| Crystal | System | Functional | Remark | Result |
|---|---|---|---|---|
| amorphous In-Zn oxide (In:Zn = 1:1) | O atom (neighbours Zn at 2.08 Å (which has 4 O), In at 2.11 Å (5 O), In at 2.23 Å (6 O), In at 2.25 Å (5 O)), defect-free, quenched sample 2, 1 eV broadening, energy scale calibrated to ZnO's measured peak | LAK with a full core hole on r2SCAN geometries | such values missed their lab check; a learned potential made the glass | oxygen K-edge XAS onset (0.25 Mb cross-section threshold) 531.35 eV; centroid energy of the O K-edge absorption spectrum between 528 and 548 eV 538.19 eV; oxygen K-edge absorption peak energy (1st of 4 peaks) 532.6 eV; O K-edge absorption peak energy (2nd of 4 peaks) 534.0 eV; O K-edge absorption peak energy (3rd of 4 peaks) 537.2 eV; position of the 4th of 4 absorption peaks at the O K edge 542.8 eV |
| amorphous Ga₂O₃ | O atom (of a hydroxyl; neighbours Ga at 1.86 Å (which has 4 O), Ga at 1.96 Å (5 O); H at 0.994 Å; 0.99 Å from the defect) at interstitial H (charge +1; as a hydroxyl; nearest metals Ga at 2.4 Å, Ga at 2.5 Å, Ga at 2.6 Å, Ga at 2.7 Å and Ga at 3.2 Å), 1 eV line broadening, absolute energy scale set by the measured peak of ZnO | LAK with a full core hole on r2SCAN geometries | such values missed their lab check; a learned potential made the glass | oxygen K-edge XAS onset (0.25 Mb cross-section threshold) 534.32 eV; centroid energy of the O K-edge absorption spectrum between 528 and 548 eV 539.72 eV; oxygen K-edge absorption peak energy (1st of 2 peaks) 536.1 eV; O K-edge absorption peak energy (2nd of 2 peaks) 539.1 eV |
| amorphous InGaZnO4 | O atom (neighbours Zn at 2.10 Å (which has 4 O), In at 2.11 Å (4 O), In at 2.28 Å (5 O), In at 2.42 Å (5 O); 2.45 Å from the defect) at an O vacancy (charge 0; the missing O was bonded to 3 In; nearest metals In at 1.7 Å, In at 1.8 Å, In at 2.1 Å, Zn at 3.1 Å and In at 3.2 Å), 1 eV broadening, energy scale calibrated to ZnO's measured peak | LAK with a full core hole on r2SCAN geometries | such values missed their lab check; a learned potential made the glass | oxygen K-edge XAS onset (0.25 Mb cross-section threshold) 530.59 eV; centroid energy of the O K-edge absorption spectrum between 528 and 548 eV 537.88 eV; oxygen K-edge absorption peak energy (1st of 2 peaks) 532.2 eV; O K-edge absorption peak energy (2nd of 2 peaks) 537.2 eV |
| amorphous InGaZnO_x (In/Ga/Zn molar ratio 1/1/2) | O atom (neighbours Zn at 1.97 Å (which has 4 O), Zn at 2.00 Å (4 O), Zn at 2.01 Å (4 O), Zn at 2.03 Å (4 O)), undefected host, quenched structure no. 3, broadening width 1 eV, energies corrected to reproduce the experimental peak in ZnO | r2SCAN with a full core hole | such values missed their lab check; a learned potential made the glass | oxygen K-edge XAS onset (0.25 Mb cross-section threshold) 532.45 eV; centroid energy of the O K-edge absorption spectrum between 528 and 548 eV 538.31 eV; oxygen K-edge absorption peak energy (1st of 2 peaks) 535.6 eV; O K-edge absorption peak energy (2nd of 2 peaks) 540.2 eV |
| amorphous In₂O₃ | O atom (neighbours In at 2.11 Å (which has 5 O), In at 2.13 Å (6 O), In at 2.16 Å (6 O), In at 2.44 Å (5 O)), undefected host, quenched structure no. 4, broadening width 1 eV, energies corrected to reproduce the experimental peak in ZnO | r2SCAN with a full core hole | such values missed their lab check; a learned potential made the glass | oxygen K-edge XAS onset (0.25 Mb cross-section threshold) 531.60 eV; centroid energy of the O K-edge absorption spectrum between 528 and 548 eV 538.36 eV; oxygen K-edge absorption peak energy (1st of 2 peaks) 533.4 eV; O K-edge absorption peak energy (2nd of 2 peaks) 540.2 eV |
| amorphous InGaZnO_x (In/Ga/Zn molar ratio 5/1/6) | O atom (neighbours In at 2.12 Å (which has 4 O), In at 2.19 Å (5 O), In at 2.26 Å (4 O), In at 2.46 Å (5 O); 2.33 Å from the defect) at an O vacancy (charge 0; the missing O was bonded to 4 In; nearest metals In at 1.5 Å, In at 2.1 Å, In at 2.2 Å, In at 2.6 Å and Zn at 3.7 Å), 1 eV line broadening, absolute energy scale set by the measured peak of ZnO | r2SCAN with half a core hole | such values missed their lab check; a learned potential made the glass | oxygen K-edge XAS onset (0.25 Mb cross-section threshold) 530.63 eV; centroid energy of the O K-edge absorption spectrum between 528 and 548 eV 537.80 eV; oxygen K-edge absorption peak energy (1st of 3 peaks) 532.4 eV; O K-edge absorption peak energy (2nd of 3 peaks) 535.7 eV; O K-edge absorption peak energy (3rd of 3 peaks) 537.9 eV |
| amorphous In-Ga oxide (In:Ga = 3:1) | O atom (of those within 4 Å) whose 1s level changes most at an O vacancy (charge +2) | r2SCAN with half a core hole | such values missed their lab check; a learned potential made the glass; some sites include a lasting rearrangement of the glass | average K-edge X-ray absorption threshold of the 4 oxygen sites bound to 4 In, taken where the cross section reaches 0.25 Mb with 1 eV broadening and calibration against the measured peak of ZnO 531.05 eV; 16-site mean of the normalised first moment M_1/M_0 of the O K-edge XAS (528–548 eV integration window, 1 eV broadening, calibrated against the measured ZnO peak) 538.53 eV; lowest of 16 site-resolved oxygen K-edge absorption centroids (taken from 528 to 548 eV, spectra broadened by 1 eV and calibrated to the experimental ZnO peak) 537.73 eV; normalized first moment of the O K-edge XAS over 528–548 eV (1 eV broadening, energy axis aligned to the experimental ZnO peak, highest of 16 sites) 538.83 eV; site-to-site variation (1σ) in the O K-edge XAS centroid energy across 16 sites 0.29 eV; average centre of mass of the K-edge X-ray absorption spectra of the 5 oxygen atoms bound to 2 In and 1 Ga, taken between 528 and 548 eV with 1 eV broadening on an energy axis calibrated to the measured ZnO peak 538.58 eV |
| amorphous In-Ga-Zn oxide (In:Ga:Zn = 1:3:2) | O atom (neighbours Ga at 1.82 Å (which has 4 O), Ga at 1.91 Å (6 O), Zn at 2.00 Å (5 O)), defect-free, quenched sample 1, 1 eV broadening, energy scale calibrated to ZnO's measured peak | r2SCAN with half a core hole | such values missed their lab check; a learned potential made the glass | oxygen K-edge XAS onset (0.25 Mb cross-section threshold) 532.54 eV; centroid energy of the O K-edge absorption spectrum between 528 and 548 eV 539.29 eV; oxygen K-edge absorption peak energy (1st of 3 peaks) 535.5 eV; O K-edge absorption peak energy (2nd of 3 peaks) 542.0 eV; O K-edge absorption peak energy (3rd of 3 peaks) 547.3 eV |